First-principles data

LDA gives MgHfNiZn in No. 216 a density of states within about 0.2 eV of the Fermi level of 0.522 states/eV per atom, a mean Fermi velocity of 4.009 10⁵ m/s, a shear modulus (Hill average) of 56.57 GPa, a Young's modulus (Hill average) of 147.9 GPa, an elastic constant C11 of 175.2 GPa and an elastic constant C12 of 104.7 GPa.

rev-vdW-DF2 predicts that Hf<sub>2</sub>BC in No. 38 has a density of states within about 0.2 eV of the Fermi level of 0.311 states/eV per atom and a mean Fermi velocity of 5.304 10⁵ m/s.

revTPSS predicts that VCr<sub>2</sub> in No. 139 has a density of states within about 0.2 eV of the Fermi level of 0.495 states/eV per atom and a mean Fermi velocity of 5.563 10⁵ m/s.

WC predicts that Ru<sub>2</sub>Ag in No. 155 has a density of states within about 0.2 eV of the Fermi level of 1.496 states/eV per atom.

rVV10 predicts that LaGaSi in No. 47 has a density of states within about 0.2 eV of the Fermi level of 0.306 states/eV per atom.

GGA-PBEsol predicts that Ga<sub>2</sub>Al<sub>2</sub>N<sub>3</sub>P in No. 156 (+2.4% strain along the [1-100] axis, no transverse cell relaxation) has a density of states within about 0.2 eV of the Fermi level of 0.058 states/eV per atom, an energy relative to the unstrained cell of 5.457 meV/atom and a uniaxial stress, positive in tension of 5.833 GPa.

HSE12s+SOC gives WPd<sub>2</sub>In in No. 123 a density of states within about 0.2 eV of the Fermi level of 0.508 states/eV per atom.

HSE predicts that Ti<sub>2</sub>TaRh in No. 123 has a density of states within about 0.2 eV of the Fermi level of 0.553 states/eV per atom, a mean Fermi velocity of 5.028 10⁵ m/s, a shear modulus (Hill average) of 86.90 GPa, a Young's modulus (Hill average) of 225.8 GPa, an elastic constant C11 of 308.8 GPa and an elastic constant C12 of 135.7 GPa.

HISS+SOC predicts that ordered In<sub>0.25</sub>Ga<sub>0.75</sub>As<sub>0.25</sub>Sb<sub>0.75</sub> in No. 8 (3 GPa) has a density of states within about 0.2 eV of the Fermi level of 0.324 states/eV per atom.

WC predicts that MgScCu in I4mm has a density of states within about 0.2 eV of the Fermi level of 0.757 states/eV per atom and a mean Fermi velocity of 4.452 10⁵ m/s.

r²SCAN gives HfZrCSi in No. 31 a density of states within about 0.2 eV of the Fermi level of 0.452 states/eV per atom.

GGA-PBEsol predicts that Ta<sub>3</sub>MoSiP<sub>3</sub> in No. 38 has a density of states within about 0.2 eV of the Fermi level of 0.235 states/eV per atom, a shear modulus (Hill average) of 118.8 GPa, a Young's modulus (Hill average) of 299.5 GPa, a Poisson's ratio (Hill average) of 0.261, a longitudinal speed of sound in a polycrystal of 5.970 km/s and a transverse speed of sound in a polycrystal of 3.397 km/s.

HSEsol predicts that YCuTl5 in P4/mmm (on the lattice of YCuIn5) (remark: doubtful) has a density of states within about 0.2 eV of the Fermi level of 0.393 states/eV per atom.

HSE gives Mo<sub>5</sub>Ru<sub>3</sub> in No. 65 a density of states within about 0.2 eV of the Fermi level of 0.708 states/eV per atom.

r²SCAN+SOC predicts that Ta<sub>2</sub>W<sub>3</sub>Ge in No. 166 has a density of states within about 0.2 eV of the Fermi level of 0.158 states/eV per atom.

BEEF-vdW gives SrCd<sub>2</sub>Bi<sub>2</sub> in No. 164 a density of states within about 0.2 eV of the Fermi level of 0.080 states/eV per atom, a shear modulus (Hill average) of 11.87 GPa, a Young's modulus (Hill average) of 31.34 GPa, a Poisson's ratio (Hill average) of 0.320, a longitudinal speed of sound in a polycrystal of 2.535 km/s and a transverse speed of sound in a polycrystal of 1.304 km/s.